First-principles data

c-BN, vacancy–carbon complex (V_B–C_B), q = +1, point group Cs by DFT (r2SCAN) → ⟨d(C–N)⟩ over 3 N neighbors of the defect C 1.492 Å, total magnetic moment (spin contribution) 3 Bohr magnetons
stibnite (Sb2S3), gold-for-antimony substitution (Au_Sb), 4c Wyckoff site, 6 S neighbors, mean distance 2.84 Å by DD-RSH-CAM → minimum Au–S interatomic distance in charge state -2 2.38 Å, displacement of Au from the lattice site in charge state -2 1.41 Å
cubic ZnS (F-43m) doped with Ga on 3.12% of the Zn sites (8.0×10²⁰ cm⁻³), neutral dopants arranged periodically, fixed undoped r2SCAN cell, without spin-orbit interaction by LAK on r2SCAN geometries (remark: not checked against measurements) → doped-to-undoped conduction band velocity ratio at the filling level for one electron per dopant, corrected for supercell band folding 0.95, spectral weight of the unfolded conduction band at the level corresponding to one electron per dopant 84 %, relative Ga weight in conduction-band states at the one-electron-per-dopant filling level 1.8 %, CB weight on replaced host atom (undoped, at EF for n = N_dopant) 1.4 %
bare GaAs(110), surface Ga atom (bonded to 3 As, and to N of the adsorbate; 0.2 Å below the adsorbate-free surface's top heavy atom; one of 2 alike) beside intact adsorbed Zr(NMe2)4, coverage 0.74 per nm² by r2SCAN on r2SCAN+rVV10 geometries → ground-state Bader charge of Ga 0.85 e, Ga Bader charge (core-hole state, incl. hole charge) 0.82 e
alpha-Al2O3 (R-3c), vacancy–yttrium complex (V_O–Y_Al), net spin moment: 0 μB for charge +2, 1 μB for charge +1, metastable defect configuration for charge +2 by hybrid DFT (HSE06) → (2+/+) CTL above the VBM 3.29 eV, (2+/+) CTL below the CBM 4.82 eV
the aqueous cleavage of the Sn-O bond of SnF3-OSn(OH)3 (a cluster model of SnO2) by HF with H3O⁺, 3 further explicit waters, etchant at 1 mol/L, its parts already together, a path on which the metal first binds the new group by r2SCAN-D4/SMD//B3LYP-D4 (remark: this method missed its lab check; the metal has fewer neighbors than in many solids, so may react far more easily than its film; the metal may hold too few waters; ωB97M-V's barriers on metals are below measured ones; forms with a further bridge, which can be much lower, were left out) → Gibbs energy of activation at 25 °C taken as the largest increase from the reactants or any preceding minimum 61.8 kJ mol⁻¹, log10 of the Eyring rate constant per bond (s⁻¹) at 25 °C and 1 M preassociated etchant 2.0
rock-salt phase of Al0.67Sc0.33N containing 4.17 at.% Si (cation basis) and 4.17 at.% C (anion basis), relaxed lattice parameters and positions (zero stress), one Al30Sc16Si2C2N46 SQS, no configurational averaging by HSE06 on r2SCAN+rVV10 geometries (remark: not checked against measurements) → highest occupied level relative to that of the wurtzite phase, aligned at the anions 0.29 eV, conduction band edge position relative to the wurtzite conduction band edge, aligned at the anions -0.70 eV
amorphous phase of In-Ga-Zn-O with 1:1:2 cation stoichiometry, O atom (neighbours Ga at 1.86 Å (which has 4 O), Zn at 1.97 Å (4 O), Zn at 2.10 Å (4 O), In at 2.39 Å (6 O)), non-defective cell, melt-quench realization 7 by DFT (r2SCAN) (remark: not checked against measurements; a learned potential made the glass) → initial-state oxygen 1s core-electron binding energy minus its mean value in the film without defects 0.48 eV